compound; symmetry; system; theory; remark; result
zinc-blende aluminum arsenide; #216; Ti replacing Al, N↑ − N↓ equivalent to 0 μB at q = +1 and 1 μB at q = 0; HISS + one-dimensional multiphonon theory with HSE06 coupling; "other routes probably dominate; such values missed their lab check badly, and real capture can be far faster"; direct multiphonon capture cross-section at 300 K (hole capture at charge 0) 2.9e-19 cm²
4H-silicon carbide; #186; O-vacancy pair (O_{C}–V_{C}), at the h site of C and the k site of C, spin moment 0 μB in charge state +2 and 1 μB in charge state +1; HSE06 + one-dimensional multiphonon theory; "from an extrapolated curve; other routes probably dominate; such values missed their lab check badly, and real capture can be far faster"; "direct multiphonon capture cross-section at 300 K (electron capture at charge +2) 5.7e-21 cm²; direct multiphonon capture cross-section at 150 K (electron capture at charge +2) 2.3e-21 cm²; direct multiphonon capture cross-section at 450 K (electron capture at charge +2) 2.2e-20 cm²; direct multiphonon capture coefficient at 300 K (electron capture at charge +2) 1.1e-13 cm³/s; activation energy of the capture cross-section near 300 K (electron capture at charge +2) 0.07 eV"
rutile TiO2; P42/mnm; Ni on Ti's site, net spin 0 μB at charge 0 and 1 μB at charge -1; r2SCAN + one-dimensional multiphonon theory with HSE06 coupling; "the same atoms are lower as another defect; the spin is unsure; a lower electronic state was found; depends on the cell's size; from an extrapolated curve; such values missed their lab check badly, and real capture can be far faster"; direct multiphonon capture cross-section at 300 K (electron capture at charge 0) 2.4e-19 cm²
θ-alumina; #12; Al vacancy, on Al bonded to 4 O at 1.77 Å on average, magnetization 3 μB per cell at charge 0 and 2 μB per cell at charge -1; r2SCAN + one-dimensional multiphonon theory with HSE06 coupling; "the spin is unsure; from an extrapolated curve; near or past the s-wave limit, so it only shows fast capture; such values missed their lab check badly, and real capture can be far faster"; direct multiphonon capture cross-section at 300 K (hole capture at charge -1) 7.1e-14 cm²
bixbyite indium oxide; -; Re replacing In, on In bonded to 6 O at 2.19 Å on average, magnetization 0 μB per cell at charge +4 and 1 μB per cell at charge +3; DD-r2SCAN + one-dimensional multiphonon theory with HSE06 coupling; "other routes probably dominate; depends on where the coupling is taken; such values missed their lab check badly, and real capture can be far faster"; direct multiphonon capture cross-section at 300 K (electron capture at charge +4) 3.3e-23 cm²
cubic gallium phosphide; -; Si replacing P, N↑ − N↓ equivalent to 1 μB at q = 0 and 0 μB at q = -1; HSE06 + one-dimensional multiphonon theory; "from an extrapolated curve; near or past the s-wave limit, so it only shows fast capture; such values missed their lab check badly, and real capture can be far faster"; "direct multiphonon capture cross-section at 300 K (hole capture at charge -1) 6.3e-13 cm²; direct multiphonon capture cross-section at 150 K (hole capture at charge -1) 9.9e-13 cm²; direct multiphonon capture cross-section at 450 K (hole capture at charge -1) 4.7e-13 cm²; direct multiphonon capture coefficient at 300 K (hole capture at charge -1) 9.1e-06 cm³/s; activation energy of the capture cross-section near 300 K (hole capture at charge -1) -0.02 eV"
cubic boron arsenide; -; Cr replacing B, N↑ − N↓ equivalent to 3 μB at q = 0 and 4 μB at q = -1; HSE06 + one-dimensional multiphonon theory; "the carrier changes its orbital on the way; from an extrapolated curve; other routes probably dominate; such values missed their lab check badly, and real capture can be far faster"; "direct multiphonon capture cross-section at 300 K (electron capture at charge 0) 5.4e-21 cm²; direct multiphonon capture cross-section at 150 K (electron capture at charge 0) 2.2e-24 cm²; direct multiphonon capture cross-section at 450 K (electron capture at charge 0) 3.1e-19 cm²; direct multiphonon capture coefficient at 300 K (electron capture at charge 0) 1.1e-13 cm³/s; activation energy of the capture cross-section near 300 K (electron capture at charge 0) 0.28 eV"
wurtzite aluminum nitride; #186; Si-vacancy pair (Si_{Al}–V_{N}), spin magnetic moments of 1 and 0 μB in charge states +3 and +2, respectively, metastable in charge state +3; DD-r2SCAN + one-dimensional multiphonon theory with HSE06 coupling; "one charge is never the lowest (negative U); the pair isn't bound at some charges; the repulsion is overstated; such values missed their lab check badly, and real capture can be far faster"; direct multiphonon capture cross-section at 300 K (hole capture at charge +2) 8.1e-22 cm²
diamond cubic silicon; #227; Te-Te pair (Te_{Si}–Te_{Si}), N↑ − N↓ equivalent to 1 μB at q = +1 and 0 μB at q = 0; HSE06 + one-dimensional multiphonon theory; "depends on the cell's size; other routes probably dominate; such values missed their lab check badly, and real capture can be far faster"; "direct multiphonon capture cross-section at 300 K (electron capture at charge +1) 2.4e-14 cm²; direct multiphonon capture cross-section at 150 K (electron capture at charge +1) 1.2e-14 cm²; direct multiphonon capture cross-section at 450 K (electron capture at charge +1) 3.6e-14 cm²; direct multiphonon capture coefficient at 300 K (electron capture at charge +1) 5.1e-07 cm³/s; activation energy of the capture cross-section near 300 K (electron capture at charge +1) 0.03 eV"
rutile germanium dioxide; #136; Au replacing Ge, N↑ − N↓ equivalent to 1 μB at q = 0 and 2 μB at q = -1; DD-r2SCAN + one-dimensional multiphonon theory with HSE06 coupling; "other routes probably dominate; such values missed their lab check badly, and real capture can be far faster"; direct multiphonon capture cross-section at 300 K (electron capture at charge 0) 2.6e-20 cm²
α-quartz silica; #154; S-Li pair (S_{O}–Li_{i}), N↑ − N↓ equivalent to 1 μB at q = 0 and 0 μB at q = -1; HISS + one-dimensional multiphonon theory with HSE06 coupling; "one charge is never the lowest (negative U); depends on where the coupling is taken; such values missed their lab check badly, and real capture can be far faster"; direct multiphonon capture cross-section at 300 K (electron capture at charge 0) 1.1e-15 cm²
rhombohedral LaAlO3; R-3c; vacancy of La, net spin 5 μB at charge +2 and 4 μB at charge +1; DD-r2SCAN + one-dimensional multiphonon theory with HSE06 coupling; "a real capture probably passes through an excited state; the carrier changes its orbital on the way; from an extrapolated curve; such values missed their lab check badly, and real capture can be far faster"; direct multiphonon capture cross-section at 300 K (hole capture at charge +1) 3.3e-17 cm²